DFT results

Compound, System, Functional, Remark, Shift in the gas-referenced energy maximum of the proposed path relative to the clean surface [eV]
splitting of surface-bound AlH(CH3)2 into surface-bound Al(CH3)2 and H on the Al/Ir-terminated (110) face of IrAl already carrying 3.9 adsorbed aluminum atoms per square nanometer, 1.02 nm² surface supercell, RPBE//rev-vdW-DF2, the clean surface was searched harder than the layer; no saddle was found on the path; the clean surface's value is doubtful, 0.49
AlCl3* dissociation to AlCl2* and Cl* on the Al/Co-terminated CoAl(110) surface with 17.6 preadsorbed Co atoms per nm², 0.91 nm² surface supercell, RPBE//rev-vdW-DF2, may include the slab's own magnetism; no saddle was found on the path; the clean surface's value is doubtful; further bonds break past the saddle, -0.18
MoBr4(a) → MoBr3(a) + Br(a) on the Mo(110) surface with a preadsorbed boron density of 23.2 atoms/nm², 1.12 nm² surface supercell, RPBE//rev-vdW-DF2, the clean surface's value is doubtful; no saddle was found on the path, 4.39